Calculations on the (0 1 5) facet of Gd3Pt4Zn4 [#71] with r2SCAN yield a surface energy σ of 1.27 J m⁻².
With r2SCAN, we obtain for the (101) surface of LiSr4Si4N8F [P4nc] (remark: may be polar) a surface energy σ of 1.55 J m⁻².
With r2SCAN, we obtain for the (1 1 2) facet of Sc4PtGe3 [#25] a surface energy σ of 1.27 J m⁻².
With r2SCAN, we obtain for the (0 0 1) facet of CeTiGe [#139] a surface energy σ of 0.80 J m⁻².